Calculated properties

BaSr2In4O9 (R32, #155) by r2SCAN (remark: doubtful: the cell and its end members may not have kept one structure) => enthalpy of mixing ΔH_mix from the R32 end members Ba3In4O9 and Sr3In4O9 -4.315 meV atom⁻¹
Ba2SrIn4O9 (R32, #155) by SevenNet-l3i5 (machine-learned potential) (remark: doubtful: the cell and its end members may not have kept one structure) => enthalpy of mixing ΔH_mix from the R32 end members Ba3In4O9 and Sr3In4O9 13.29 meV atom⁻¹